Formula, System, Method, Oxygen–molybdenum–oxygen angle [°]
gaseous MoO2FCl⁻, "doublet, anion of: chlorofluorodioxomolybdenum", ωB97X-D3(BJ), 117